First-principles data

Crystal & Space group & Case & Theory & Remark & Result & expt. \\
\hline
CaCH2Se3Cl & C2/m & - & r²SCAN & - & electronic DOS in a window of about ±0.4 eV centered on the Fermi energy 0.186 states/eV per atom & - \\
MgFe2O4 & Fd-3m & - & GGA-PBEsol & not the ground state & electronic DOS in a window of about ±0.4 eV centered on the Fermi energy 0.815 states/eV per atom; spin polarization around the Fermi energy -3.93 %; largest on-site spin moment 3.621 μB & ordered moment = 2.48 μB (spinel, for Fe, Fe3+ on octahedral B site, 14 mol% Mg on A sites, neutron diffraction) \\
HfTiVN3 & P-3m1 & P-3m1 order with 0% unlike pairs & r²SCAN & - & electronic DOS in a window of about ±0.4 eV centered on the Fermi energy 0.488 states/eV per atom; ΔE vs. P3m1 order 6.865 meV atom⁻¹ & - \\
Nb$_{3}$MoS$_{7}$Se & P3m1, #156 & - & SCAN & doubtful & electronic DOS in a window of about ±0.4 eV centered on the Fermi energy 0.511 states/eV per atom & - \\
CuInCr$_{4}$S$_{8}$ & F$\bar{4}$3m, #216 & - & GGA-PBE & doubtful & electronic DOS in a window of about ±0.4 eV centered on the Fermi energy 0.091 states/eV per atom; spin polarization around the Fermi energy 45.79 % & - \\
NbSSe & P3m1, #156 & +2.4% equibiaxial strain in (0001) & GFN1-xTB (tight binding) & - & electronic DOS in a window of about ±0.4 eV centered on the Fermi energy 1.052 states/eV per atom; strain energy E$_{s}$ 7.556 meV atom⁻¹; mean in-plane normal stress in the tension-positive convention 2.744 GPa & - \\
CoWP & Pnma, #62 & strained +1.5% in shear between [100] and [010] & revPBE & doubtful: the average over energy may be far from the value at the Fermi level itself, and can even change the other way & electronic DOS in a window of about ±0.4 eV centered on the Fermi energy 0.637 states/eV per atom & - \\
Nb$_{2}$TaCo$_{3}$ & Cm, #8 & - & r²SCAN & - & electronic DOS in a window of about ±0.4 eV centered on the Fermi energy 0.941 states/eV per atom & - \\